Simulation summary

With RPBE ΔSCF on r2SCAN+rVV10 geometries, we obtain for a surface Ru atom (bonded to 9 Ru, and to 2 C of the adsorbate; level with the adsorbate-free surface's top heavy atom; one of 2 alike) beside the adsorbed product of the step aniline → NHPh* + H* (aniline dissociates at a bond to H) on clean Ru(0001) surface (coverage 0.99 per nm²) (remark: its lab check passed, but had no case like this; the product may have lower forms) a core-level Ru 3d5/2 binding energy (from the Fermi level, calibrated to one measured line) of 279.74 eV and a core-level Ru 3d5/2 binding-energy shift (relative to the substrate's own line) of -0.25 eV.